{"formula": "V5Ti (21-1) surface", "sg": "#12", "xc": "DFT (PBEsol)", "surface energy [J/m2]": 2.44}
{"formula": "L12 FeNi3", "sg": "Pm-3m", "case": "(100) surface", "xc": "DFT (r2SCAN)", "surface energy [J/m2]": 2.61}
{"formula": "ordered Cd0.75Zn0.25Te (102) surface", "sg": "#121", "xc": "r2SCAN+rVV10", "surface energy [J/m2]": 0.39}
{"formula": "GaCa (010) surface", "sg": "#63", "xc": "DFT (r2SCAN)", "surface energy [J/m2]": 0.53}